crystal, space group, case, theory, remark, result
TiTa2W8, -, "(001) film, about 14 Å thick (on the ordered crystal's own axes)", v2-sregTM, -, electronic density of states near the Fermi level (within about 0.2 eV) 0.756 states/eV per atom
LaYIrGa, Amm2, -, optB86b-vdW, -, electronic density of states near the Fermi level (within about 0.2 eV) 0.825 states/eV per atom; average vF 3.157 10⁵ m/s
NbAu4, I4/mmm, "(101) surface, 8.6 Å film", HSE06 hybrid DFT, -, electronic density of states near the Fermi level (within about 0.2 eV) 0.415 states/eV per atom
tetragonal NiPt5Fe4(101) surface, "P4/mmm, No. 123", d_slab = 10.6 Å, HISS, -, electronic density of states near the Fermi level (within about 0.2 eV) 0.294 states/eV per atom; spin polarization P close to the Fermi level -20.94 %
hexagonal Rh3Ru4(0001) surface, "P63/m, No. 176", d_slab = 4.3 Å, r2SCAN meta-GGA, -, electronic density of states near the Fermi level (within about 0.2 eV) 1.341 states/eV per atom
WCr2, P63/mmc, "(10-10) surface, 12.4 Å film", r2SCAN meta-GGA, -, electronic density of states near the Fermi level (within about 0.2 eV) 1.099 states/eV per atom
cubic SnIrHf(110) surface, "F-43m, No. 216", d_slab = 8.9 Å, r2SCAN meta-GGA, -, electronic density of states near the Fermi level (within about 0.2 eV) 0.878 states/eV per atom
D019 Ir3W(10-10) surface, -, d_slab = 9.5 Å, HSE06 hybrid DFT, -, electronic density of states near the Fermi level (within about 0.2 eV) 0.430 states/eV per atom
AgPd2Sb, -, "(110) thin film, slab thickness of about 9 Å, indexed in the ordered cell, Ag atoms nearest the surface replaced with Li", BLYP, doubtful, electronic density of states near the Fermi level (within about 0.2 eV) 0.400 states/eV per atom
tetragonal Zn4Pd5Ta, "P4/mmm, No. 123", -, HSEsol, -, electronic density of states near the Fermi level (within about 0.2 eV) 0.275 states/eV per atom
tetragonal GaNiFeNb(100) surface, "I-4m2, No. 119", d_slab = 7.7 Å, r²SCAN+rVV10, -, electronic density of states near the Fermi level (within about 0.2 eV) 0.944 states/eV per atom
hexagonal Al3RhNb2(10-10) surface, "P63/mmc, No. 194", d_slab = 13.5 Å, r2SCAN meta-GGA, -, electronic density of states near the Fermi level (within about 0.2 eV) 0.471 states/eV per atom
orthorhombic In3AsS2(001) surface, "Immm, No. 71", d_slab = 11.9 Å, TASK, -, electronic density of states near the Fermi level (within about 0.2 eV) 0.268 states/eV per atom
tetragonal Al5NiCo4, "P4/mmm, No. 123", -, HSEsol, -, electronic density of states near the Fermi level (within about 0.2 eV) 0.287 states/eV per atom
K2IrBr6, Fm-3m, "(111) surface, 5.9 Å film", GGA-PBEsol, -, electronic density of states near the Fermi level (within about 0.2 eV) 1.138 states/eV per atom
Ga, Cmcm, -, WC, -, electronic density of states near the Fermi level (within about 0.2 eV) 0.356 states/eV per atom; average vF 13.42 10⁵ m/s
Al6PdLa2, -, "(10-10) thin film, slab thickness of about 10 Å, indexed in the ordered cell, Al atoms nearest the surface replaced with Zn", optB88-vdW, -, electronic density of states near the Fermi level (within about 0.2 eV) 0.582 states/eV per atom
tetragonal NiRu4V3(100) surface, "I4/mmm, No. 139", d_slab = 10.5 Å, GGA-PBEsol, -, electronic density of states near the Fermi level (within about 0.2 eV) 1.049 states/eV per atom
Cu2Ti, -, "(10-10) thin film, thickness ~7 Å, Co replacing the outermost Cu atoms", GGA-PBEsol, -, electronic density of states near the Fermi level (within about 0.2 eV) 1.197 states/eV per atom; spin polarization P close to the Fermi level -23.61 %; largest local spin magnetic moment μ_spin 0.892 μB
tetragonal Ag4Au5(100) surface, "I4/mmm, No. 139", d_slab = 13.0 Å, HSE06 hybrid DFT, doubtful, electronic density of states near the Fermi level (within about 0.2 eV) 0.186 states/eV per atom
rhombohedral Au2MgCa, "R-3m, No. 166", -, HSEsol, -, electronic density of states near the Fermi level (within about 0.2 eV) 0.391 states/eV per atom; average vF 9.000 10⁵ m/s
tetragonal In4ZnPd, "P4/mmm, No. 123", -, GGA-PBEsol, -, electronic density of states near the Fermi level (within about 0.2 eV) 0.355 states/eV per atom; shear modulus (VRH average) 26.34 GPa; Hill Young's modulus EH 69.58 GPa; elastic modulus C11 105.6 GPa; elastic modulus C12 52.08 GPa; elastic modulus C13 46.59 GPa
tetragonal Ni2Co4Ru(100) surface, "I4mm, No. 107", d_slab = 5.0 Å, BEEF-vdW, "doubtful: the cells may differ in a second way, such as a distortion that only some of them made, so their differences needn't come from the stated change", electronic density of states near the Fermi level (within about 0.2 eV) 1.376 states/eV per atom; spin polarization P close to the Fermi level -51.80 %; largest local spin magnetic moment μ_spin 1.843 μB
trigonal Al3NiCo2(11-20) surface, "P3m1, No. 156", d_slab = 6.7 Å, HISS, -, electronic density of states near the Fermi level (within about 0.2 eV) 0.204 states/eV per atom; spin polarization P close to the Fermi level 5.32 %; largest local spin magnetic moment μ_spin 1.958 μB